Calculated properties

| Crystal | Case | Theory | Remark | Shortest adsorbate-to-substrate H–Ru bond distance [angstrom] | H–H bond length in the adsorbate [angstrom] |
|---|---|---|---|---|---|
| H2/Ru(0001) with 1.9 acac nm⁻² preadsorbed | 1.59 nm² cell, acac: acetylacetonate | rev-vdW-DF2 | an adsorbed state may be short-lived | 1.74 | 0.92 |